Ga3AlPSb3, (11-20) film, film thickness ~8 Å, plane indexed on the ordered lattice, Bi replacing the outermost Sb atoms; GGA-PBEsol; average distance from each atom to its closest neighbor: 2.534 angstrom; thickness excluding van der Waals radii: 7.341 angstrom; first-neighbor distance from a substitutional site to the film's host atoms: 2.668 angstrom
IrCoGa2 (P4/mmm), point defect Rh(Co), 1 of 8 replaced; GGA-PBEsol; density of states N(E) averaged over approximately EF ± 0.4 eV: 0.421 states/eV per atom; near-EF spin polarization: 5.79 %; maximum local spin moment: 0.374 μ_B
lithium hafnium chloride (R-3), sheet, 1L; PET-MAD-S 1.6 (machine-learned potential) (remark: doubtful: it includes the strain energy of another functional's geometry); E_f: -2.12 eV/atom
InGa3Se3S, point defect Fe(Ga) (next to 1 In, 1 S and 2 Se) in a sheet, 1 of 12 replaced; HSE; calculated E_gap (HOMO-LUMO): 1.401 eV; total spin moment ms of the cell: 3 μ_B; maximum local spin moment: 3.351 μ_B
SrMg3La2 (P4/mmm); HSE; density of states N(E) averaged over approximately EF ± 0.2 eV: 0.717 states/eV per atom
BaSrRhO3 (100) (C2/m), 6.5 Å thin film; PBEsol+DMFT; max. long-lived d moment (PM state): 0.498 μ_B; max. instantaneous d moment: 1.272 μ_B; quasiparticle mass renormalisation: 1.805
Mg2In3GaO8 (R-3m), point defect Mg(In)^×, 56-atom cell, chemical potentials of the pure elements; HSE (remark: doubtful: it includes the strain energy of another functional's geometry); ΔEf: 0.43 eV
La5Ag4 (C2/m); GGA-PBEsol; lowest zone-centre optic mode frequency (negative when imaginary): 32.15 cm⁻¹
Zr2TiSnTe8 (P2/m), As substituting for Te (next to 1 Sn, 1 Ti and 1 Zr), 1 in 16; rVV10; density of states N(E) averaged over approximately EF ± 0.4 eV: 0.519 states/eV per atom
Hf2Mn3Ga (R-3m), point defect Sc(Hf), 1 of 8 replaced; r²SCAN; density of states N(E) averaged over approximately EF ± 0.4 eV: 0.881 states/eV per atom
Rh3NiZn4 (P4/mmm), point defect Pd(Ni), 1 of 4 replaced; GGA-PBEsol; substitution energy: -0.56 eV
Ta2WAl (110) (P4/mmm), 4.7 Å thin film; r²SCAN+SOC; E_vac − EF: 4.96 eV
NaLiTe (100) (P4/nmm), 11.2 Å thin film; HSE; calculated minimum direct band gap: 2.646 eV
Hf4GeC2P (11-20) (P-6m2), 5.0 Å thin film; HSE; density of states N(E) averaged over approximately EF ± 0.2 eV: 0.353 states/eV per atom
FeRhNi6 (P-6m2), point defect V(Ni)^× (site 1 of 2), 24-atom cell, chemical potentials of the pure elements; GGA-PBEsol; ΔEf: 1.63 eV
MnPt2Sn4 (R-3m); LDA; magnetic moment: 0.52 Bohr magnetons per atom